Simulation summary

With DFT (PBEsol), we obtain for Nb$_\text{Si}$ (6-fold site) in γ-silicon nitride (Fd$\bar{3}$m) (16.7% Nb doping) (remark: doubtful: the moment doesn't fit the electron count, so bands are partly filled on this k-mesh) a net spin moment of the cell of 0.645 μB and a largest spin moment on one atom of 0.306 μB.

With MS0, we obtain for NbFeB$_4$ (P6/mmm) a density of states within about 0.4 eV of the Fermi level of 0.326 states/eV per atom.

With DFT (PBEsol), we obtain for F$_\text{O}$ (site 2 of 2) in a sheet of molybdenum(VI) dichloride dioxide (MoO$_2$Cl$_2$) (on 1 of 8 sublattice sites) a substitution energy of -0.55 eV.

Calculations on In$_\text{Ru}$ in ruthenium dinitride (RuN$_2$) (Pnnm) (on 1 of 8 sublattice sites) with DFT-LDA (remark: doubtful: it includes the strain energy of another functional's geometry) yield a substitution energy of 1.13 eV.